Simulation summary

Calculations on Al-site Pd (Pd_Al) in aluminum nitride (AlN) (charge 0, spin 3/2, about C3v symmetry, nucleus: N with 4 Al at 1.89 to 1.91 Å, 3.07 Å from the atom with the most spin) with DFT-HSE06 yield a ¹⁴N Fermi contact hyperfine constant of 1.32 MHz, a nitrogen-14 anisotropic hyperfine parameter (A∥ − a)/2 of 0.43 MHz, a ¹⁴N quadrupole coupling constant e²qQ/h of 0.10 MHz, a local spin population from Voronoi analysis of 0.025 electrons, a spin-up minus spin-down s occupation in the atom's PAW sphere of 0.002 electrons and an integrated p spin density inside the atomic PAW sphere of 0.016 electrons.

Calculations on N-site S paired with a vacant B site (S_N–Va_B) in cubic boron nitride (charge -1, spin 1/2, about C3v symmetry, nucleus: N with 4 B at 1.55 to 1.60 Å, 4.81 Å from the atom with the most spin, mean of 3 alike) with PBEsol on HSE06 geometries yield a ¹⁴N Fermi contact hyperfine constant of 3.29 MHz, a nitrogen-14 anisotropic hyperfine parameter (A∥ − a)/2 of 0.83 MHz, a ¹⁴N quadrupole coupling constant e²qQ/h of -0.22 MHz and a local spin population from Voronoi analysis of 0.014 electrons.

With PBEsol on HSE06 geometries, we obtain for Ga-site Sc paired with a vacant N site (Sc_Ga–Va_N) in gallium(III) nitride (GaN) (charge -1, spin 1, about Cs symmetry, nucleus: N with 4 Ga at 1.94 to 2.00 Å, 3.14 Å from the atom with the most spin) (remark: the ground state is unsure) a ¹⁴N Fermi contact hyperfine constant of 20.1 MHz, a nitrogen-14 anisotropic hyperfine parameter (A∥ − a)/2 of 1.58 MHz, a ¹⁴N quadrupole coupling constant e²qQ/h of 0.36 MHz and a local spin population from Voronoi analysis of 0.082 electrons.